DFT results

methylated amorphous SiO2 (a model of SiOCH), with 2.8 Si-CH3 and 1.4 OH per nm², reaction O-[C3H9Si]* + Ru(EtCp)2 → O-Ru(EtCp)* + [C3H9Si]EtCp (Ru(EtCp)2 = bis(ethylcyclopentadienyl)ruthenium) at a full inhibitor layer of hexamethyldisilazane (bound by SiMe3(NHSiMe3) + H* → SiC3H9* + SiC3H11N; 0.7 per nm²), 1.45 nm² cell, gas at 10 Pa by transition-state theory on optB88-vdW//r2SCAN+rVV10 (remark: not checked against measurements; from a constrained structure, not a true saddle; one patch of a glass that a learned potential made; the slab may have a lower form; with estimated vibrations) → base-10 logarithm of the unimolecular rate constant from the adsorbed state in s⁻¹ at 250 °C -27.2
reaction C₃F₆(g) + e⁻ → CF₃CCF₂⁻(g) + F(g), parent molecule: hexafluoropropene by ωB97M-V//ωB97X-D3(BJ) (remark: not checked against measurements) → thermochemical threshold E_th(0 K) 2.11 eV
Co(0001) with Bi in a quarter of its top layer by RPBE (remark: the added element's arrangement is assumed) → workfunction 3.82 eV
clean m-ZrO₂(1̄11), Cl atom (bonded to 2 Zr of the surface) of reacted AlCl3 (split into AlCl2 (on O and Zr) and Cl (on Zr)), surface coverage 0.75 nm⁻² by r2SCAN+rVV10 (remark: other products may be lower) → closest Cl–Zr contact distance to the surface 2.62 Å, Cl-Zr bond length to surface (max) 2.89 Å, Δz above the uppermost heavy atom of the adsorbate-free surface 0.9 Å
single Ir adatom at a B-type step on Ir(111) with Ni in every other edge site by r2SCAN+rVV10 (remark: this method missed its lab check on barriers; the adatom is metastable, as it's lower once it enters or rearranges the surface; the slab's magnetism may be an artefact; the added element's arrangement is assumed) → upper-terrace surface diffusion activation energy, hop mechanism 0.349 eV, barrier to adatom hopping along the ascending step edge, on the lower terrace side 0.871 eV, energy barrier for an adatom at the upper step edge to hop down to the lower terrace 0.871 eV, excess energy of the hop-down transition state over the terrace-hop transition state 0.277 eV, exchange barrier for interlayer transport down the step, measured from the upper-edge site 0.350 eV, Ehrlich-Schwoebel (ES) barrier, exchange mechanism, as descent saddle minus terrace saddle -0.244 eV
vapor-phase oxidative addition (OA) step PtCl₂(CO) + SiH₂Cl₂ → Pt(SiH₂Cl)Cl₃(CO) by ωB97X-D3(BJ) (remark: a species has a lower, rearranged form) → Si–Cl distance in the product (broken bond) 3.35 Å, Mayer bond order between the formerly bonded Si and Cl atoms in the product 0.07, interatomic distance R(Pt-Si) of the newly created bond in the product 2.40 Å, BO_Mayer(Pt–Si) of the new bond in the product 0.61, interatomic distance R(Pt-Cl) of the newly created bond in the product 2.29 Å, BO_Mayer(Pt–Cl) of the new bond in the product 0.80
Si, interstitial silicon, charge -1, spin 1/2, about C2v symmetry, nucleus: Si with 5 Si at 2.35 to 2.46 Å, 2.46 Å from the atom with the most spin, mean of 2 alike by hybrid DFT (HSE06) (remark: probably depends on the cell's size; sensitive to the k-mesh) → local spin population from Voronoi analysis 0.021 electrons, atomic s spin population ρ_s (PAW sphere) -0.003 electrons, p-orbital spin population in the atom's PAW sphere -0.007 electrons, integrated d spin density inside the atomic PAW sphere 0.009 electrons
a bilayer of α-In2Se3-type In2S3 (fourfold side down) on α-In2Se3-type In2S3 (fourfold side up) in AcBbA BaAcB stacking, sites lettered from the bottom, anions in capitals by r2SCAN+rVV10 (remark: not checked against measurements; a layer's own planes slip at some shifts, so it may keep its form only by symmetry) → interlayer gap Δz between the interfacial atomic planes 3.052 Å, rigid-layer shear mode frequency 14.6 cm-1, interlayer breathing mode frequency in the rigid-layer approximation 26.4 cm-1
amorphous In-Ga-Zn oxide (In:Ga:Zn = 4:2:3), In atom (bonded to 5 O; 3.19 Å from the defect) at an O vacancy holding one H (charge +1; as H on metal; the missing O was bonded to 2 In and 1 Ga; nearest metals Ga at 1.7 Å, In at 2.2 Å, In at 2.3 Å, Zn at 2.7 Å and Zn at 3.5 Å) by DFT (r2SCAN) (remark: not checked against measurements; a learned potential made the glass; without the cell's charged background, about 0.2 eV higher per unit of positive charge; with the core hole its sign may differ) → initial-state indium 1s core-electron binding energy minus its mean value in the film without defects 0.18 eV, initial-state indium 1s core-electron binding energy minus that of the same atom without the defect 0.06 eV
Ni5Al3 (Cmmm), interstitial Cl, with the a axis shorter than b by DFT (r2SCAN) (remark: not checked against measurements; a host atom left its site as it relaxed; may not be converged with the cell's size) → defect formation energy relative to the lowest-energy Cl site at the Ni-rich limit where a native defect becomes spontaneous 2.29 eV, defect formation energy relative to the lowest-energy Cl site at the Al-rich limit where a native defect becomes spontaneous 1.97 eV, formation energy relative to the most stable Cl site, at the midpoint of the chemical potential range 2.01 eV
atomic H adsorbed on θ-TaN(0001), with a full layer of NH in the places of the next N, coverage of 1.12 nm⁻² by vdW-DF2 (remark: an idealized termination) → min. d(H–Ta), adsorbate H to surface Ta 1.80 Å
Ru (P6₃/mmc), pulled along [0001] under a steady isostatic pressure of 8 GPa, otherwise free to deform, stress and strain zeroed after pressurization by DFT (r2SCAN) → σ_true at 1% tensile strain 6.23 GPa, σ_true at 2.5% tensile strain 15.1 GPa, σ_true at 5% tensile strain 28.3 GPa, σ_true at 7.5% tensile strain 39.3 GPa